Relaxed structures from a DFT study of the aqueous equilibrium [Ru(H2PO4)2(H2O)4]⁺ ⇌ [Ru(H2PO4)2(OH)(H2O)3] + H⁺; ligand, in any protonation state: phosphate

They can include metastable forms and fragments. Learned potentials proposed many of the starting structures.

A dissolved species (11 H, 12 O, 2 P and 1 Ru atoms, doublet), relaxed in B3LYP-D4 in a continuum of water:
26
pbc="F F F"
Ru 0.668 0.359 -1.066
O -1.348 0.173 -1.418
P -2.223 -0.603 -0.429
O -1.651 -1.911 0.034
O -3.635 -0.876 -1.082
O -2.562 0.36 0.794
O 0.194 0.485 1
P 0.835 -0.426 2.057
O 0.692 0.255 3.487
O -0.034 -1.746 2.16
O 2.288 -0.697 1.832
O 0.495 2.458 -1.127
O 0.839 -1.748 -1.088
O 1.122 0.282 -2.941
O 2.672 0.505 -0.5
H -0.682 -1.871 1.404
H -4.093 -0.095 -1.441
H -1.719 0.702 1.171
H -0.223 0.396 3.788
H -0.183 2.765 -1.755
H 0.23 2.824 -0.265
H 1.567 -2.104 -0.551
H 0.004 -2.115 -0.707
H 1.015 1.15 -3.365
H 2.992 1.416 -0.389
H 2.743 0.061 0.398

A dissolved species (11 H, 12 O, 2 P and 1 Ru atoms, doublet), relaxed in B3LYP-D4 in a continuum of water:
26
pbc="F F F"
Ru 0.017 -0.387 0.522
O 2.945 0.588 -1.072
P 2.719 -0.896 -0.876
O 1.169 -1.193 -0.889
O 3.288 -1.613 -2.196
O 3.341 -1.506 0.363
O -1.501 2.245 -1.356
P -2.42 0.989 -0.947
O -1.453 -0.184 -0.931
O -3.171 1.275 0.312
O -3.367 0.692 -2.186
O 0.828 1.46 0.119
O -0.781 -2.261 0.923
O -1.249 0.447 1.958
O 1.472 -0.725 1.985
H -0.413 -2.719 1.699
H -0.852 1.16 2.487
H 2.301 -1.086 1.522
H 1.702 1.308 -0.383
H -1.908 3.117 -1.205
H 3.327 -2.583 -2.133
H 1.748 0.088 2.442
H 0.236 1.988 -0.457
H -1.75 -2.288 1.014
H -4.148 1.268 -2.258
H -2.08 0.817 1.54

A dissolved species (9 H, 11 O, 2 P and 1 Ru atoms, doublet), relaxed in B3LYP-D4 in a continuum of water:
23
pbc="F F F"
Ru -0.209 0.505 0.726
O 0.348 0.679 -1.203
P 0.602 -0.446 -2.233
O 1.63 0.089 -3.306
O -0.619 -0.931 -2.938
O 1.381 -1.615 -1.489
O -2.1 -0.006 0.308
P -1.909 -1.583 0.298
O -0.355 -1.605 0.557
O -2.753 -2.34 1.253
O -2.208 -2.109 -1.166
O 1.82 0.824 1.278
O -0.662 0.388 2.765
O -0.422 2.644 0.815
H 2.44 0.176 0.9
H 0.201 3.078 1.425
H -0.239 1.05 3.339
H 2.451 0.473 -2.949
H -0.515 -0.481 3.178
H -1.664 -1.675 -1.891
H -0.267 3.06 -0.051
H 2.177 1.702 1.059
H 0.872 -1.878 -0.675

A dissolved species (11 H, 12 O, 2 P and 1 Ru atoms, doublet), relaxed in B3LYP-D4 in a continuum of water:
26
pbc="F F F"
Ru -0.153 -0.358 0.097
O -0.266 1.023 1.579
P -1.449 1.22 2.539
O -2.776 1.226 1.68
O -1.47 -0.178 3.361
O -1.382 2.387 3.447
O 3.029 0.63 -1.232
P 1.793 1.052 -1.957
O 0.509 1.181 -1.162
O 1.951 2.456 -2.685
O 1.428 -0.019 -3.11
O -1.994 0.015 -0.448
O 0.096 -1.767 -1.415
O -0.86 -1.904 1.35
O 1.829 -0.752 0.732
H 0.443 -1.377 -2.249
H -1.654 -2.33 0.986
H -1.996 0.633 -1.198
H 2.057 -1.684 0.878
H 2.83 2.625 -3.067
H -2.631 0.74 0.79
H 2.485 -0.37 0.09
H -0.688 -2.297 -1.637
H -1.138 -1.525 2.217
H 2.193 -0.366 -3.602
H -2.186 -0.26 4.014

A dissolved species with 12 outer waters (35 H, 24 O, 2 P and 1 Ru atoms, doublet), relaxed in B3LYP-D4 in a continuum of water:
62
pbc="F F F"
Ru 1.301 0.555 -0.859
O -0.623 0.225 -1.502
P -1.676 -0.621 -0.773
O -1.112 -1.709 0.106
O -2.607 -1.193 -1.89
O -2.599 0.36 0.074
O 0.597 0.798 1.093
P 1.056 -0.005 2.321
O 0.629 0.765 3.622
O 0.239 -1.36 2.327
O 2.539 -0.226 2.366
O 0.964 2.644 -1.057
O 1.549 -1.513 -0.776
O 2.064 0.405 -2.653
O 3.196 0.861 -0.049
H -0.317 -1.489 1.496
H -3.56 -1.485 -1.629
H -2.184 1.261 0.283
H -0.37 0.926 3.751
H 0.898 2.914 -2.023
H 0.111 2.878 -0.632
H 2.448 -1.919 -0.564
H 0.828 -1.972 -0.308
H 1.92 1.206 -3.183
H 3.384 1.834 0.075
H 3.182 0.458 0.857
O -1.879 1.255 3.994
H -2.488 0.629 3.524
H -2.104 1.178 4.934
O 3.95 -2.468 -0.542
H 4.331 -2.214 0.333
H 4.306 -1.838 -1.214
O 3.292 3.507 0.174
H 3.896 3.973 -0.425
H 2.429 3.48 -0.294
O 4.503 -0.735 -2.627
H 3.621 -0.271 -2.666
H 5.145 -0.036 -2.429
O -4.922 -3.95 0.419
H -4.134 -3.683 0.966
H -4.672 -4.791 0.006
O -4.987 -1.878 -1.29
H -5.484 -2.125 -2.085
H -4.997 -2.685 -0.702
O -1.304 2.549 0.638
H -0.595 2.008 1.073
H -1.646 3.158 1.31
O -3.495 -0.43 2.584
H -3.274 -0.154 1.666
H -4.437 -0.229 2.693
O -2.809 -3.06 1.85
H -3.139 -2.236 2.269
H -2.194 -2.711 1.167
O -1.218 1.388 -3.915
H -1.065 0.955 -3.042
H -2.102 1.781 -3.849
O 4.654 -1.898 2.051
H 3.882 -1.311 2.235
H 5.434 -1.349 2.222
O 0.866 3.074 -3.642
H 0.047 2.557 -3.863
H 0.731 3.965 -3.997

A dissolved species with 12 outer waters (35 H, 24 O, 2 P and 1 Ru atoms, doublet), relaxed in B3LYP-D4 in a continuum of water:
62
pbc="F F F"
Ru -0.533 -0.83 0.617
O 2.462 -0.267 -0.95
P 2.036 -1.731 -0.812
O 0.482 -1.83 -0.813
O 2.476 -2.546 -2.099
O 2.591 -2.397 0.446
O -1.928 1.627 -1.516
P -2.923 0.538 -0.914
O -2.087 -0.728 -0.748
O -3.567 1.056 0.345
O -3.981 0.194 -2.029
O 0.305 0.939 -0.073
O -1.3 -2.635 1.315
O -1.673 0.157 2.023
O 0.985 -1.008 2.048
H -0.587 -3.336 1.191
H -1.202 0.797 2.636
H 1.705 -1.588 1.673
H 1.161 0.679 -0.534
H -2.255 2.593 -1.494
H 3.478 -2.504 -2.245
H 1.405 -0.115 2.217
H -0.294 1.388 -0.713
H -1.361 -2.56 2.305
H -4.727 0.885 -2.178
H -2.462 0.599 1.613
O 1.997 1.454 2.226
H 2.902 1.286 1.863
H 1.479 1.727 1.447
O 0.716 -4.351 1.064
H 0.92 -4.774 1.912
H 1.47 -3.736 0.89
O -0.785 -2.29 3.949
H -1.33 -1.65 4.432
H -0.043 -1.764 3.59
O -2.811 4.068 -1.477
H -2.232 4.666 -0.979
H -3.634 3.985 -0.937
O 4.319 0.406 -2.844
H 3.614 0.238 -2.171
H 4.868 1.107 -2.462
O -0.366 1.666 3.755
H -0.653 2.589 3.825
H 0.556 1.708 3.429
O 5.086 -2.213 -2.315
H 5.003 -1.268 -2.586
H 5.295 -2.163 -1.351
O -5.041 3.277 -0.115
H -4.569 2.477 0.231
H -5.549 3.649 0.621
O 5.309 -1.996 0.48
H 4.36 -2.26 0.55
H 5.26 -1.034 0.648
O -2.979 -0.838 -4.492
H -3.344 -0.465 -3.664
H -3.383 -0.308 -5.195
O 4.254 0.705 0.845
H 3.635 0.364 0.148
H 4.732 1.437 0.426
O -5.853 1.925 -2.342
H -5.708 2.467 -3.134
H -5.703 2.532 -1.576
